Crystal & Symmetry & Functional & Second-order elastic constant C$_{13}$ [GPa] & Second-order elastic constant C$_{33}$ [GPa] & Second-order elastic constant C$_{44}$ [GPa] & Isotropic Poisson ratio (VRH) & Longitudinal wave speed c$_{L}$ in a polycrystal [km/s] & Shear sound speed (polycrystalline) [km/s] \\
\hline
Sc$_{2}$Y$_{2}$GaN$_{5}$ & R$\bar{3}$m & r2SCAN meta-GGA & 93.01 & 393.3 & 101.4 & 0.283 & 7.625 & 4.193 \\